Task: estimate the r²SCAN+rVV10 result for Sn5AsTe4 (space group #79).
Answer: atomic volume 29.9 Å^3/atom

Task: estimate the r2SCAN meta-GGA result for La3Mg3Ir2Pd (space group #189).
Answer: Pd 4d orbital occupancy per atom 9.5 and centre of gravity of the occupied Pd 4d states with respect to the Fermi energy -3.33 eV